A (11-20)-oriented surface of hafnium indium carbide (Hf2InC) [R3m] (8.2 Å film) was studied in r2SCAN+SOC (remark: doubtful: it includes the strain energy of another functional's geometry), where its surface energy σ equals 2.28 J/m².